Computed values

At the PET-MAD-S 1.6 (machine-learned potential) level, palladium diselenide (space group P63/mmc) (remark: doubtful: it includes the strain energy of another functional's geometry) shows a total energy with respect to the pyrite-type structure of 281.7 meV atom⁻¹.